Computed values

At the rVV10 level, a two-dimensional (2D) nanosheet of trigonal Sn2PtSe6 [P-31m, No. 162] (layer count 4) shows a cleavage energy Ecl of 0.39 J m⁻².
At the N12-SX level, beta-strontium cyanamide [R-3m, No. 166] shows a calculated Eg^dir of 5.300 eV.